DFT-PBEsol gives CaS₃ (Aea2) an atomic volume of 21.3 Å3/atom. SCAN gives HfNbNi (Ima2) (on the lattice of TaNbNi) a DOS within ~0.2 eV of EF of 0.935 states/eV per atom. PET-OMat-S (machine-learned potential) gives Ca2ScAg3 (P4/mmm) an atomic volume of 23.8 Å3/atom. MS2 gives CdHg₃Te₃Se (Cm) (remark: doubtful: it includes the strain energy of another functional's geometry) a ΔHf of -0.23 eV per atom. BLYP gives AlVO₄ (P2/c) a calculated smallest direct gap of 1.453 eV. PET-OMAD-S (machine-learned potential) gives ScNi (Pm-3m) a polycrystalline P-wave velocity of 5.528 km/s, an aggregate shear-wave velocity VS of 2.872 km/s and a Debye temperature (elastic) of 386.3 K. EAM (force field) gives Ti₂W₃ (R-3m) (+2% biaxial strain in the (0001) plane) an atomic volume of 17.2 Å3/atom. DFT-PBEsol predicts that MgPd₃Ni₂ (P-3m1) has a wavenumber of the lowest-lying optical phonon at the Brillouin zone centre (negative if imaginary) of 81.53 cm⁻¹. DFT-r2SCAN predicts that HfTiMoNi (F-43m) has a DOS within ~0.2 eV of EF of 0.477 states/eV per atom, a mean Fermi speed of 3.489 10⁵ m/s, an intraband plasma frequency ωp (isotropic average) of 3.314 eV and a ρ × λ (directional average) of 17.70 10⁻¹⁶ Ω m². OFR2 predicts that BaSrTiNbO₆ (F-43m) (remark: doubtful: it includes the strain energy of another functional's geometry) has a ΔHf of -3.16 eV per atom. DFT (LDA) predicts that Sc₄Ir₂Au (R-3m) (remark: doubtful: it includes the strain energy of another functional's geometry) has a ΔHf of -0.85 eV per atom. DFT (LDA) predicts that Mg3Te2Se (Immm) has an atomic volume of 23.1 Å3/atom. DFT (LDA) predicts that Hf4N (Cmmm) (on the lattice of Ti4N) has a DOS within ~0.2 eV of EF of 0.613 states/eV per atom. DFT-HSE06 gives Y₃Au₂Ga (P4/mmm) (+1.5% uniaxial strain along [100]) an atomic volume of 23.3 Å3/atom. SevenNet-0 (machine-learned potential) predicts that Hf₂TaSi₆ (C222) has a Voigt–Reuss–Hill shear modulus of 56.46 GPa, an E_Hill of 150.2 GPa, a ν (Hill average) of 0.330, a polycrystalline P-wave velocity of 5.153 km/s, an aggregate shear-wave velocity VS of 2.595 km/s and a Debye temperature (elastic) of 347.1 K. r2SCAN+SOC gives SrRhAl6 (P4/mmm) a ΔHf of -0.46 eV per atom.